| crystal | symmetry | theory | result |
|---|---|---|---|
| GeSiAsP | P3m1 | r2SCAN+rVV10 | rms displacement at 298 K (P, c) 0.121 Å; rms displacement at 298 K (P, perpendicular to c) 0.085 Å |
| Mg1 Pt1 Si1 | Pnma, No. 62 | DFT-r2SCAN | rms displacement at 298 K (Si, a) 0.091 Å; rms displacement at 298 K (Si, b) 0.078 Å; rms displacement at 298 K (Si, c) 0.089 Å |
| Ag1 Al1 Si1 Te4 | I-4, No. 82 | r2SCAN+rVV10 | rms displacement at 298 K (Te, c) 0.115 Å; rms displacement at 298 K (Te, perpendicular to c) 0.115 Å |
| Cr1 Cu1 S3 Sr1 | P21/m, No. 11 | DFT-r2SCAN | rms displacement at 298 K (Cr, a) 0.078 Å; rms displacement at 298 K (Cr, b) 0.072 Å; rms displacement at 298 K (Cr, c) 0.080 Å; rms displacement at 298 K (S, a) 0.090 Å; rms displacement at 298 K (S, b) 0.081 Å; rms displacement at 298 K (S, c) 0.084 Å |
| Ba2 Cs3 Se6 U1 | C2/m, No. 12 | r2SCAN+rVV10 | rms displacement at 298 K (U, a) 0.091 Å; rms displacement at 298 K (U, b) 0.090 Å; rms displacement at 298 K (U, c) 0.099 Å; rms displacement at 298 K (Se, a) 0.117 Å; rms displacement at 298 K (Se, b) 0.117 Å; rms displacement at 298 K (Se, c) 0.119 Å |
| Ba1 Cu1 F1 S1 | P4/nmm, No. 129 | DFT-r2SCAN | rms displacement at 298 K (F, c) 0.112 Å; rms displacement at 298 K (F, perpendicular to c) 0.103 Å |
| Ba1 O3 V1 | P1, No. 1 | r2SCAN+U | rms displacement at 298 K (O, a) 0.081 Å; rms displacement at 298 K (O, b) 0.080 Å; rms displacement at 298 K (O, c) 0.083 Å |
| Sb1 Sc2 Te1 | P63/mmc, No. 194 | r2SCAN+rVV10 | rms displacement at 298 K (Sc, c) 0.088 Å; rms displacement at 298 K (Sc, perpendicular to c) 0.098 Å; rms displacement at 298 K (Sb, c) 0.088 Å; rms displacement at 298 K (Sb, perpendicular to c) 0.084 Å; rms displacement at 298 K (Te, c) 0.083 Å; rms displacement at 298 K (Te, perpendicular to c) 0.084 Å |
| Cd1 Cu2 S2 Si1 Te2 | C2, No. 5 | DFT-r2SCAN | rms displacement at 298 K (S, a) 0.096 Å; rms displacement at 298 K (S, b) 0.103 Å; rms displacement at 298 K (S, c) 0.101 Å |
| N3 P1 Zr1 | C2/c, No. 15 | DFT-r2SCAN | rms displacement at 298 K (N, a) 0.064 Å; rms displacement at 298 K (N, b) 0.070 Å; rms displacement at 298 K (N, c) 0.066 Å |
| Al1 La2 S6 Sc1 | P21/c, No. 14 | DFT-r2SCAN | rms displacement at 298 K (Al, a) 0.094 Å; rms displacement at 298 K (Al, b) 0.097 Å; rms displacement at 298 K (Al, c) 0.087 Å; rms displacement at 298 K (S, a) 0.096 Å; rms displacement at 298 K (S, b) 0.091 Å; rms displacement at 298 K (S, c) 0.091 Å |
| ordered Mg0.5Hg0.25Zn0.25Se | I-42m, No. 121 | r2SCAN+rVV10 | rms displacement at 298 K (Se, c) 0.116 Å; rms displacement at 298 K (Se, perpendicular to c) 0.117 Å |
| Sr3Sc(BO3)3 | R-3 | DFT-r2SCAN | rms displacement at 298 K (O, c) 0.086 Å; rms displacement at 298 K (O, perpendicular to c) 0.095 Å |
| Ba3 O9 V1 Zr2 | C2/m, No. 12 | r2SCAN+U | rms displacement at 298 K (Ba, a) 0.077 Å; rms displacement at 298 K (Ba, b) 0.076 Å; rms displacement at 298 K (Ba, c) 0.077 Å; rms displacement at 298 K (Zr, a) 0.057 Å; rms displacement at 298 K (Zr, b) 0.055 Å; rms displacement at 298 K (Zr, c) 0.055 Å |
| Ca2 Co1 O6 Zr1 | P21/c, No. 14 | r2SCAN+U | rms displacement at 298 K (Zr, a) 0.058 Å; rms displacement at 298 K (Zr, b) 0.057 Å; rms displacement at 298 K (Zr, c) 0.058 Å; rms displacement at 298 K (O, a) 0.078 Å; rms displacement at 298 K (O, b) 0.079 Å; rms displacement at 298 K (O, c) 0.079 Å |
| Al2 Cs3 F9 | P63/mmc, No. 194 | DFT-r2SCAN | rms displacement at 298 K (Cs, c) 0.157 Å; rms displacement at 298 K (Cs, perpendicular to c) 0.136 Å; rms displacement at 298 K (Al, c) 0.115 Å; rms displacement at 298 K (Al, perpendicular to c) 0.116 Å; rms displacement at 298 K (F, c) 0.135 Å; rms displacement at 298 K (F, perpendicular to c) 0.141 Å |
| Na2SnF6 | P42/mnm | DFT-r2SCAN | rms displacement at 298 K (Na, c) 0.113 Å; rms displacement at 298 K (Na, perpendicular to c) 0.133 Å; rms displacement at 298 K (Sn, c) 0.094 Å; rms displacement at 298 K (Sn, perpendicular to c) 0.104 Å; rms displacement at 298 K (F, c) 0.126 Å; rms displacement at 298 K (F, perpendicular to c) 0.153 Å |
| Se3 Ti1 | P21/m, No. 11 | r2SCAN+rVV10 | rms displacement at 298 K (Ti, a) 0.102 Å; rms displacement at 298 K (Ti, b) 0.075 Å; rms displacement at 298 K (Ti, c) 0.089 Å; rms displacement at 298 K (Se, a) 0.098 Å; rms displacement at 298 K (Se, b) 0.107 Å; rms displacement at 298 K (Se, c) 0.111 Å |
| CuPt2F12 | P-1 | r2SCAN+rVV10 | rms displacement at 298 K (F, a) 0.121 Å; rms displacement at 298 K (F, b) 0.119 Å; rms displacement at 298 K (F, c) 0.119 Å |
| Ba3 Mn1 O9 Sb2 | P-3m1, No. 164 | r2SCAN+U | rms displacement at 298 K (O, c) 0.091 Å; rms displacement at 298 K (O, perpendicular to c) 0.090 Å |
| Au1 F6 Ni1 | R-3, No. 148 | r2SCAN+U | rms displacement at 298 K (Ni, c) 0.084 Å; rms displacement at 298 K (Ni, perpendicular to c) 0.090 Å; rms displacement at 298 K (Au, c) 0.078 Å; rms displacement at 298 K (Au, perpendicular to c) 0.083 Å; rms displacement at 298 K (F, c) 0.121 Å; rms displacement at 298 K (F, perpendicular to c) 0.114 Å |
| Ca5 Mn1 O6 | C2/m, No. 12 | r2SCAN+U | rms displacement at 298 K (O, a) 0.077 Å; rms displacement at 298 K (O, b) 0.078 Å; rms displacement at 298 K (O, c) 0.078 Å |
| Ba3Fe3TaSi2O14 | P321 | r2SCAN+U | rms displacement at 298 K (Ba, c) 0.090 Å; rms displacement at 298 K (Ba, perpendicular to c) 0.089 Å; rms displacement at 298 K (Fe, c) 0.076 Å; rms displacement at 298 K (Fe, perpendicular to c) 0.081 Å; rms displacement at 298 K (Ta, c) 0.069 Å; rms displacement at 298 K (Ta, perpendicular to c) 0.081 Å |
| Cu1 Eu1 P1 | P63/mmc, No. 194 | DFT-r2SCAN | rms displacement at 298 K (Eu, c) 0.082 Å; rms displacement at 298 K (Eu, perpendicular to c) 0.083 Å; rms displacement at 298 K (Cu, c) 0.097 Å; rms displacement at 298 K (Cu, perpendicular to c) 0.081 Å; rms displacement at 298 K (P, c) 0.101 Å; rms displacement at 298 K (P, perpendicular to c) 0.072 Å |